Computed values

Task: estimate the SevenNet-0 (machine-learned potential) result for Na<sub>4</sub>IrO<sub>4</sub> [I4/m, No. 87].
Answer: formation enthalpy -1.29 eV/atom

Task: estimate the DFT-PBE result for ZrSnH<sub>2</sub> [Pmm2, No. 25].
Answer: formation enthalpy 0.02 eV/atom

Task: estimate the DFT-PBE result for LiAgTaNbO<sub>6</sub> [R3, No. 146] (remark: doubtful: it includes the strain energy of another functional's geometry).
Answer: formation enthalpy -2.29 eV/atom

Task: estimate the PBE+U result for olivine lithium cobalt arsenate.
Answer: formation enthalpy -1.82 eV/atom